Simulation summary

MgCo3B2 in P6/mmm | derived from r2SCAN, and from the RPA on the lowest face (on RPBE's orbitals, with r2SCAN's relaxation) | shear modulus × atomic spacing / surface energy (RPA): 11.0
ThZrBi in I4/mmm | derived from r2SCAN+rVV10, and from the RPA on the lowest face (on RPBE's orbitals, with r2SCAN+rVV10's relaxation) | shear modulus × atomic spacing / surface energy (RPA): 8.9